Simulation summary

| crystal | case | functional | remark | result |
|---|---|---|---|---|
| near-interface Si dangling bond with two C and one N back-bonds at nitrided SiO2 on 4H-SiC(11-20) | 0.6 Å into the 4H-SiC from interface 1, total charge 0, reaction: Si• + H2 → Si-H + H | LC-ωPBE | one path at one site in one model; the same calculation in HSE06 missed its lab check | EIS relative to neutral DB + H2(g) 0.24 eV; TS energy referenced to the separated reactants, neutral dangling bond and gas-phase H2 0.77 eV; energy change from the isolated neutral dangling bond and gaseous H2 to the final state 0.68 eV; asymptotic reaction energy (separated reactants to separated products) 0.50 eV |
| O_3≡Si• center near the Si(110)/nitrided SiO2 interface | 6.1 Å into the amorphous SiO2 from interface 1, total charge 0, reaction: Si• + H2 → Si-H + H | HSE | one path at one site in one model; this method missed its lab check | EIS relative to neutral DB + H2(g) 0.03 eV; TS energy referenced to the separated reactants, neutral dangling bond and gas-phase H2 0.49 eV; energy change from the isolated neutral dangling bond and gaseous H2 to the final state 0.36 eV; asymptotic reaction energy (separated reactants to separated products) 0.32 eV |
| threefold-coordinated Si atom bonded to two Si and one O, close to the interface of HfO2/SiO2 on Si(001) | 0.5 Å into the Si from interface 4, the lower (001) face of Si against SiO2, total charge 0, reaction: Si• + H2 → Si-H + H | LC-ωPBE | one path at one site in one model; the released atom ends up bonded, not free; the same calculation in HSE06 missed its lab check | EIS relative to neutral DB + H2(g) -0.11 eV; TS energy referenced to the separated reactants, neutral dangling bond and gas-phase H2 0.89 eV; asymptotic reaction energy (separated reactants to separated products) 0.79 eV |
| SiO2 on Si0.75Ge0.25(001) strained to Si | Si dangling bond (backed by two Si and one Ge, a model of the Pb1 centre) near the interface, 1.0 Å into the Si0.75Ge0.25 from interface 1, total charge 0, reaction: Si• + H2 → Si-H + H | HSE | one path at one site in one model; this method missed its lab check | EIS relative to neutral DB + H2(g) 0.17 eV; TS energy referenced to the separated reactants, neutral dangling bond and gas-phase H2 1.39 eV; energy change from the isolated neutral dangling bond and gaseous H2 to the final state 1.23 eV; asymptotic reaction energy (separated reactants to separated products) 1.21 eV |